Within DFT (r2SCAN), RhGa4Al (I4/mcm) is found to have a density of 6.886 g/cm³, a mean distance to the nearest neighbour of 2.572 Å, a lattice constant a of 6.389 Å, a lattice constant c of 9.659 Å and a mean distance from Rh to its 10 nearest neighbours of 2.604 Å.

a (001)-oriented CsAgCl2 surface (Cmcm) (slab thickness = 8.3 Å) was studied in hybrid DFT (HSE06), where its ionization energy equals 6.41 eV.

Al5GaSe6 (Cm) was studied in PET-OMAD-S+D3(BJ) (machine-learned potential), where its formation energy equals -0.59 eV per atom.

Within r2SCAN+SOC, Ta3Nb2C2N3 (P3m1) is found to have a density of states within about 0.4 eV of the Fermi level of 0.432 states/eV per atom.

VNiGe (P21/m) was studied in N12, where its density of states within about 0.2 eV of the Fermi level equals 0.600 states/eV per atom.

Within rev-vdW-DF2, Sc6SiGe2Br6 (C2/m) is found to have a density of states within about 0.4 eV of the Fermi level of 0.231 states/eV per atom and an energy of mixing from Sc2GeBr2 and Sc2SiBr2 in the R-3m structure of 0.346 meV/atom.

Within optB88-vdW, the (110) surface of Pb3Sn2SeTe4 (I4/mmm) (9.5 Å film) is found to have an electron affinity of 4.00 eV.

The (110) surface of CuInSn (F-43m) (17.8 Å film) was studied in GAM (remark: doubtful), where its density of states within about 0.2 eV of the Fermi level equals 0.327 states/eV per atom.

a (11-20)-oriented Al4AsSb3 surface (P3m1) (slab thickness = 8.5 Å) was studied in DFT (LDA), where its ionization energy equals 5.17 eV.

A substitutional iodine impurity at the tellurium site (I_Te) (site 1 of 2) in Cd3Hg3S4Te2 (P3m1) (substituted fraction x = 1/6) was studied in DFT (r2SCAN) (remark: doubtful), where its substitution energy equals -0.05 eV.

a (100)-oriented Zr3CP surface (Cmcm) (slab thickness = 3.4 Å) was studied in DFT-PBEsol, where its work function equals 3.09 eV.

Within DFT-PBEsol, Be2CuGaSe4 (I-42m) is found to have a lattice constant a of 5.354 Å, a lattice constant c of 10.75 Å, a density of 5.035 g/cm³, a mean distance to the nearest neighbour of 2.289 Å and a mean distance from Be to its 4 nearest neighbours of 2.254 Å.

Within hybrid DFT (HSE06), a (010)-oriented Mg2Pb2Se3Te surface (P1) (slab thickness = 4.2 Å) is found to have an electron affinity of 2.83 eV.

CsKRhF6 (P3m1) was studied in DFT (r2SCAN), where its volume equals 16.9 Å³ per atom.

Within DFT (r2SCAN), a substitutional phosphorus impurity at the sulfur site (P_S) (site 2 of 4) in a sheet of TaMo3S4Se4 (substituted fraction x = 1/12) is found to have a density of states within about 0.4 eV of the Fermi level of 0.350 states/eV per atom.

The (100) surface of Tl2ZnF4 (I4/mmm) (4.1 Å film) was studied in hybrid DFT (HSE06), where its calculated band gap equals 5.59 eV.